Crystal	Symmetry	System	Functional	Remark	Result
Ca$_4$Zn$_3$In	Fmmm, #69	-	DFT-PBEsol	-	volume 24.7 Å³/atom
LiAgCl$_2$	I-42d, #122	Li$_{\mathrm{Ag}}^{0}$ defect, 32-atom host supercell	r2SCAN+D3(BJ)	-	calculated widest gap near the Fermi level 3.240 eV; calculated gap between filled and empty levels 3.240 eV
InAl8	I4/mmm	(001) surface, 4.0 Å film	DFT-r2SCAN	-	work function 4.47 eV
La$_6$CN$_2$(001) surface	P-1, #2	t$_{film}$ = 8.3 Å	DFT-r2SCAN	doubtful	density of states within about 0.2 eV of the Fermi level 1.088 states/eV per atom